Calculated properties

We ran r2SCAN + SOC on valence-band holes in rhombohedral AgTaO3 [No. 167] and found that its thermoelectric power at 300 K and a carrier density of 1e+18 cm⁻³ is 771 μV K⁻¹, its thermoelectric power at 300 K and a carrier density of 1e+19 cm⁻³ is 573 μV K⁻¹, its thermoelectric power at 300 K and a carrier density of 1e+20 cm⁻³ is 375 μV K⁻¹ and its thermoelectric power at 300 K and a carrier density of 1e+21 cm⁻³ is 183 μV K⁻¹.
When valence-band holes in monoclinic La2OS2 [No. 14] is calculated with r2SCAN + SOC, the thermoelectric power at 300 K and a carrier density of 1e+18 cm⁻³ is 601 μV K⁻¹, the thermoelectric power at 300 K and a carrier density of 1e+19 cm⁻³ is 403 μV K⁻¹, the thermoelectric power at 300 K and a carrier density of 1e+20 cm⁻³ is 210 μV K⁻¹ and the thermoelectric power at 300 K and a carrier density of 1e+21 cm⁻³ is 45 μV K⁻¹.
When electron transport in orthorhombic HgZnSe2 [No. 31] is calculated with HSE06 + SOC, the thermoelectric power at 300 K and a carrier density of 1e+18 cm⁻³ is -185 μV K⁻¹ and the thermoelectric power at 300 K and a carrier density of 1e+19 cm⁻³ is -59 μV K⁻¹.
When electron transport in triclinic MoSb2O6 [No. 2] is calculated with HSE06 + SOC, the thermoelectric power at 300 K and a carrier density of 1e+18 cm⁻³ is -570 μV K⁻¹, the thermoelectric power at 300 K and a carrier density of 1e+19 cm⁻³ is -372 μV K⁻¹, the thermoelectric power at 300 K and a carrier density of 1e+20 cm⁻³ is -175 μV K⁻¹ and the thermoelectric power at 300 K and a carrier density of 1e+21 cm⁻³ is -26 μV K⁻¹.
We ran HSE06 + SOC on valence-band holes in hexagonal CrN2 [No. 187] and found that its thermoelectric power at 300 K and a carrier density of 1e+18 cm⁻³ is 395 μV K⁻¹, its thermoelectric power at 300 K and a carrier density of 1e+19 cm⁻³ is 209 μV K⁻¹, its thermoelectric power at 300 K and a carrier density of 1e+20 cm⁻³ is 89 μV K⁻¹ and its thermoelectric power at 300 K and a carrier density of 1e+21 cm⁻³ is 27 μV K⁻¹.
When electron transport in tetragonal BaMgSi [No. 129] is calculated with HSE06 + SOC, the thermoelectric power at 300 K and a carrier density of 1e+18 cm⁻³ is 14 μV K⁻¹, the thermoelectric power at 300 K and a carrier density of 1e+19 cm⁻³ is 13 μV K⁻¹, the thermoelectric power at 300 K and a carrier density of 1e+20 cm⁻³ is 7 μV K⁻¹ and the thermoelectric power at 300 K and a carrier density of 1e+21 cm⁻³ is -14 μV K⁻¹.
When electron transport in trigonal HfZr2Se6 [No. 164] is calculated with HSE06 + SOC, the thermoelectric power at 300 K and a carrier density of 1e+18 cm⁻³ is -568 μV K⁻¹, the thermoelectric power at 300 K and a carrier density of 1e+19 cm⁻³ is -371 μV K⁻¹, the thermoelectric power at 300 K and a carrier density of 1e+20 cm⁻³ is -182 μV K⁻¹ and the thermoelectric power at 300 K and a carrier density of 1e+21 cm⁻³ is -58 μV K⁻¹.
When electrons in 3R-ZrCl2 [R3m] is calculated with r2SCAN + SOC (remark: The undoped crystal's own electrons and holes change the coefficient by 10 μV/K or more up to 10¹⁹ per cm³ at 900 K, and the second set's often at heavier doping and lower temperature too. Those values hang on the gap, and on giving electrons and holes the same relaxation time. r2SCAN usually makes a gap too narrow. HSE06 gives these bands a gap of 1.36 eV), the thermoelectric power at 300 K and a carrier density of 1e+18 cm⁻³ is -618 μV K⁻¹, the thermoelectric power at 300 K and a carrier density of 1e+19 cm⁻³ is -421 μV K⁻¹, the thermoelectric power at 300 K and a carrier density of 1e+20 cm⁻³ is -232 μV K⁻¹ and the thermoelectric power at 300 K and a carrier density of 1e+21 cm⁻³ is -81 μV K⁻¹.
We ran HSE06 + SOC on electron transport in tetragonal Zn5Al2S8 [No. 119] and found that its thermoelectric power at 300 K and a carrier density of 1e+18 cm⁻³ is -308 μV K⁻¹, its thermoelectric power at 300 K and a carrier density of 1e+19 cm⁻³ is -132 μV K⁻¹ and its thermoelectric power at 300 K and a carrier density of 1e+20 cm⁻³ is -38 μV K⁻¹.
We ran r2SCAN + SOC on electron transport in orthorhombic Cs2Te5 [No. 63] (remark: The undoped crystal's own electrons and holes change the coefficient by 10 μV/K or more up to 10¹⁸ per cm³ at 600 K and up to 10¹⁹ at 900 K, and the second set's often at heavier doping and lower temperature too. Those values hang on the gap, and on giving electrons and holes the same relaxation time. r2SCAN usually makes a gap too narrow. HSE06 gives these bands a gap of 0.83 eV) and found that its thermoelectric power at 300 K and a carrier density of 1e+18 cm⁻³ is -466 μV K⁻¹, its thermoelectric power at 300 K and a carrier density of 1e+19 cm⁻³ is -270 μV K⁻¹, its thermoelectric power at 300 K and a carrier density of 1e+20 cm⁻³ is -102 μV K⁻¹ and its thermoelectric power at 300 K and a carrier density of 1e+21 cm⁻³ is -40 μV K⁻¹.
When valence-band holes in tetragonal Ba7SrTi8O24 [No. 107] is calculated with HSE06 + SOC, the thermoelectric power at 300 K and a carrier density of 1e+18 cm⁻³ is 632 μV K⁻¹, the thermoelectric power at 300 K and a carrier density of 1e+19 cm⁻³ is 435 μV K⁻¹, the thermoelectric power at 300 K and a carrier density of 1e+20 cm⁻³ is 242 μV K⁻¹ and the thermoelectric power at 300 K and a carrier density of 1e+21 cm⁻³ is 74 μV K⁻¹.
When electrons in CaTa4O11 [P6322] is calculated with HSE06 + SOC, the thermoelectric power at 300 K and a carrier density of 1e+18 cm⁻³ is -642 μV K⁻¹, the thermoelectric power at 300 K and a carrier density of 1e+19 cm⁻³ is -444 μV K⁻¹, the thermoelectric power at 300 K and a carrier density of 1e+20 cm⁻³ is -254 μV K⁻¹ and the thermoelectric power at 300 K and a carrier density of 1e+21 cm⁻³ is -93 μV K⁻¹.
We ran r2SCAN + SOC on holes in Ca2NF [Fd-3m] (remark: The holes are so heavy that they may hop rather than move in bands, which the calculation assumes) and found that its thermoelectric power at 300 K and a carrier density of 1e+18 cm⁻³ is 858 μV K⁻¹, its thermoelectric power at 300 K and a carrier density of 1e+19 cm⁻³ is 660 μV K⁻¹, its thermoelectric power at 300 K and a carrier density of 1e+20 cm⁻³ is 461 μV K⁻¹ and its thermoelectric power at 300 K and a carrier density of 1e+21 cm⁻³ is 264 μV K⁻¹.
We ran r2SCAN + SOC on valence-band holes in monoclinic Sr2CaMgSe4 [No. 10] and found that its thermoelectric power at 300 K and a carrier density of 1e+18 cm⁻³ is 465 μV K⁻¹, its thermoelectric power at 300 K and a carrier density of 1e+19 cm⁻³ is 277 μV K⁻¹, its thermoelectric power at 300 K and a carrier density of 1e+20 cm⁻³ is 126 μV K⁻¹ and its thermoelectric power at 300 K and a carrier density of 1e+21 cm⁻³ is 37 μV K⁻¹.
When holes in YZnAsO [P4/nmm] is calculated with HSE06 + SOC, the thermoelectric power at 300 K and a carrier density of 1e+18 cm⁻³ is 532 μV K⁻¹, the thermoelectric power at 300 K and a carrier density of 1e+19 cm⁻³ is 346 μV K⁻¹, the thermoelectric power at 300 K and a carrier density of 1e+20 cm⁻³ is 193 μV K⁻¹ and the thermoelectric power at 300 K and a carrier density of 1e+21 cm⁻³ is 59 μV K⁻¹.
We ran HSE06 + SOC on electron transport in trigonal Ba3P2S8 [No. 164] and found that its thermoelectric power at 300 K and a carrier density of 1e+18 cm⁻³ is -406 μV K⁻¹, its thermoelectric power at 300 K and a carrier density of 1e+19 cm⁻³ is -218 μV K⁻¹, its thermoelectric power at 300 K and a carrier density of 1e+20 cm⁻³ is -90 μV K⁻¹ and its thermoelectric power at 300 K and a carrier density of 1e+21 cm⁻³ is -20 μV K⁻¹.
When holes in Al2Te5 [I4/m] is calculated with HSE06 + SOC, the thermoelectric power at 300 K and a carrier density of 1e+18 cm⁻³ is 635 μV K⁻¹, the thermoelectric power at 300 K and a carrier density of 1e+19 cm⁻³ is 437 μV K⁻¹, the thermoelectric power at 300 K and a carrier density of 1e+20 cm⁻³ is 243 μV K⁻¹ and the thermoelectric power at 300 K and a carrier density of 1e+21 cm⁻³ is 72 μV K⁻¹.
We ran HSE06 + SOC on holes in orthorhombic SiSe2 [Ibam] and found that its thermoelectric power at 300 K and a carrier density of 1e+18 cm⁻³ is 604 μV K⁻¹, its thermoelectric power at 300 K and a carrier density of 1e+19 cm⁻³ is 407 μV K⁻¹, its thermoelectric power at 300 K and a carrier density of 1e+20 cm⁻³ is 218 μV K⁻¹ and its thermoelectric power at 300 K and a carrier density of 1e+21 cm⁻³ is 69 μV K⁻¹.
We ran HSE06 + SOC on electron transport in half-Heusler ScPdSb [No. 216] and found that its thermoelectric power at 300 K and a carrier density of 1e+18 cm⁻³ is -600 μV K⁻¹, its thermoelectric power at 300 K and a carrier density of 1e+19 cm⁻³ is -403 μV K⁻¹, its thermoelectric power at 300 K and a carrier density of 1e+20 cm⁻³ is -210 μV K⁻¹ and its thermoelectric power at 300 K and a carrier density of 1e+21 cm⁻³ is -58 μV K⁻¹.
When electron transport in rhombohedral CaBi2HfO6 [No. 146] is calculated with HSE06 + SOC, the thermoelectric power at 300 K and a carrier density of 1e+18 cm⁻³ is -570 μV K⁻¹, the thermoelectric power at 300 K and a carrier density of 1e+19 cm⁻³ is -373 μV K⁻¹, the thermoelectric power at 300 K and a carrier density of 1e+20 cm⁻³ is -183 μV K⁻¹ and the thermoelectric power at 300 K and a carrier density of 1e+21 cm⁻³ is -49 μV K⁻¹.
When electrons in K3Na(SO4)2 [P-3m1] is calculated with r2SCAN + SOC, the thermoelectric power at 300 K and a carrier density of 1e+18 cm⁻³ is -408 μV K⁻¹, the thermoelectric power at 300 K and a carrier density of 1e+19 cm⁻³ is -216 μV K⁻¹ and the thermoelectric power at 300 K and a carrier density of 1e+20 cm⁻³ is -70 μV K⁻¹.
We ran r2SCAN + SOC on holes in MgAlO(PO4) [P21/c] (remark: The holes are so heavy that they may hop rather than move in bands, which the calculation assumes) and found that its thermoelectric power at 300 K and a carrier density of 1e+18 cm⁻³ is 723 μV K⁻¹, its thermoelectric power at 300 K and a carrier density of 1e+19 cm⁻³ is 525 μV K⁻¹, its thermoelectric power at 300 K and a carrier density of 1e+20 cm⁻³ is 329 μV K⁻¹ and its thermoelectric power at 300 K and a carrier density of 1e+21 cm⁻³ is 150 μV K⁻¹.
We ran r2SCAN + SOC on valence-band holes in cubic struvite analogue CsMgAsO4·6H2O (remark: The holes are so heavy that they may hop rather than move in bands, which the calculation assumes) and found that its thermoelectric power at 300 K and a carrier density of 1e+18 cm⁻³ is 779 μV K⁻¹, its thermoelectric power at 300 K and a carrier density of 1e+19 cm⁻³ is 580 μV K⁻¹, its thermoelectric power at 300 K and a carrier density of 1e+20 cm⁻³ is 382 μV K⁻¹ and its thermoelectric power at 300 K and a carrier density of 1e+21 cm⁻³ is 186 μV K⁻¹.
When valence-band holes in monoclinic BaAl2Si2O8 [No. 14] is calculated with r2SCAN + SOC (remark: The holes are so heavy that they may hop rather than move in bands, which the calculation assumes), the thermoelectric power at 300 K and a carrier density of 1e+18 cm⁻³ is 774 μV K⁻¹, the thermoelectric power at 300 K and a carrier density of 1e+19 cm⁻³ is 575 μV K⁻¹, the thermoelectric power at 300 K and a carrier density of 1e+20 cm⁻³ is 377 μV K⁻¹ and the thermoelectric power at 300 K and a carrier density of 1e+21 cm⁻³ is 177 μV K⁻¹.